DFT results

With PBEsol on HSE06 geometries, we obtain for interstitial H (charge -1; 0.2 Å into the amorphous HfO2 from the interface; nearest its centre are H at 0.0 Å, Hf at 1.9 Å and Hf at 2.0 Å) in a stack of amorphous HfO<sub>2</sub> on an amorphous Al<sub>2</sub>O<sub>3</sub> substrate (remark: atoms' shifts narrowly missed their lab check; one small model of the interface; includes a wider rearrangement of the stack) an initial-state ΔBE(Al 2p) due to the defect (avg. of 2 atoms, higher ΔBE of 2 site types 3.2 Å from defect center) of -0.07 eV, an initial-state shift in the 1s binding energy of one oxygen atom caused by the defect centered 3.3 Å away of -0.01 eV and an initial-state shift in the 1s binding energy of one oxygen atom caused by the defect centered 3.6 Å away of -0.12 eV.